Calculated properties

1. tetragonal CuIn4AlTe8 (P-42m, #111): r²SCAN (remark: doubtful: two programs disagree under PBEsol) conduction-band effective mass 0.13 mₑ
2. cubic Fr2TlInBr6 (Fm-3m, #225): GGA-PBEsol conduction-band effective mass 0.28 mₑ